| Compound | Symmetry | Case | Theory | Calculated energy of the lowest unoccupied state relative to the highest occupied state [eV] |
|---|---|---|---|---|
| TiSn3S4Se4 | C2 | - | PBEsol | 0.000 |
| trigonal BaSrAg2P2 | P-3m1 | Ge incorporated on the P sublattice (Ge(P)), 1 in 8 | r²SCAN+rVV10 | 0.000 |
| orthorhombic YWN2 | Pnma | - | LDA | 0.000 |
| orthorhombic Cu2HgSiSe2Te2 | Fmm2 | - | r2SCAN | 0.127 |